First-principles data

formula; symmetry; case; functional; result; experimental value
La3Ni; Cmcm; no spin; DFT-r2SCAN; "density ρ 6.52 g/cm³; E_coh 4.25 eV/atom; DOS at E_F 1.381 per eV per atom"; -
CsPt8Si8; C2/m, monoclinic; -; DFT-r2SCAN; "density ρ 9.78 g/cm³; energy relative to competing phases 37 meV per atom; E_coh 5.55 eV/atom; DOS at E_F 0.17 per eV per atom"; -
NaPtCu; Imma, orthorhombic; -; DFT-r2SCAN; "density ρ 9.60 g/cm³; energy relative to competing phases -20 meV per atom; E_coh 3.81 eV/atom; DOS at E_F 0.37 per eV per atom"; -
MgIr8Ga7; Pm-3m, cubic; -; DFT-r2SCAN; "density ρ 15.36 g/cm³; energy relative to competing phases 3 meV per atom; E_coh 5.40 eV/atom; DOS at E_F 0.16 per eV per atom"; -
RhSn4; I41/acd; -; DFT-r2SCAN; "density ρ 8.26 g/cm³; energy relative to competing phases 39 meV per atom; E_coh 3.90 eV/atom; DOS at E_F 0.35 per eV per atom"; -
AgFeS2; I-42d; -; DFT-r2SCAN; "density ρ 4.55 g/cm³; energy relative to competing phases -30 meV per atom; E_coh 3.80 eV/atom"; density 4.53 g/cm³ (chalcopyrite)
Ca7Mg16GeF48; C2, monoclinic; -; r²SCAN0; "density ρ 2.96 g/cm³; energy relative to competing phases 56 meV per atom"; -
Ho8Al4Ge8H; P4, tetragonal; non-spin-polarized; DFT-r2SCAN; "density ρ 8.10 g/cm³; DOS at E_F 0.421 per eV per atom"; -
BiIn2Te3; P-3m1, trigonal; -; r²SCAN+rVV10; "density ρ 7.18 g/cm³; energy relative to competing phases 54 meV per atom; E_coh 2.85 eV/atom; DOS at E_F 0.43 per eV per atom"; -
Li2PbTeO6; Pnn2; -; r²SCAN+rVV10; "density ρ 6.48 g/cm³; energy relative to competing phases -6 meV per atom; E_coh 4.10 eV/atom"; -
CsCuMo3O10; P21/m, monoclinic; -; r²SCAN+U; "density ρ 4.85 g/cm³; energy relative to competing phases 7 meV per atom"; -
Zr4NbMo12SbO48; P31m, trigonal; -; r²SCAN+rVV10; "density ρ 4.17 g/cm³; energy relative to competing phases 46 meV per atom; E_coh 6.06 eV/atom"; -